Calculated properties

When Al3BP4 (space group #160) is calculated with PBE0, the calculated E_gap is 2.58 eV.
When Hg3SSe2 (space group P3m1) is calculated with HISS, the calculated E_gap is 0.33 eV.
We ran BEEF-vdW on Sr2BN2I (space group #166) and found that its calculated E_gap is 2.51 eV.
When Sc2InAlN4 (space group Cmmm) (-3% biaxial strain in the (100) plane, other dimensions held) is calculated with HSE06 hybrid DFT, the calculated E_gap is 1.88 eV.
We ran r2SCAN+SOC on L12 Fe3Ge (under uniaxial strain of -3% in the [111] direction) and found that its calculated E_gap is 0.00 eV.
In experiments on ZrSi (B27, Pnma), the band gap is 0 eV (metallic, no gap). We ran DFT (PBEsol) on ZrSi (space group #11) (remark: doubtful: it relaxed to a cell whose proportions differ from the given one's by over 8%) and found that its calculated E_gap is 0.00 eV.
We ran HSE06 hybrid DFT on CaZrZnGa (space group #216) and found that its calculated E_gap is 0.00 eV.
When MnAl (space group Pm-3m) (-1.6% biaxial strain in the (110) plane) is calculated with r2SCAN+SOC, the calculated E_gap is 0.00 eV.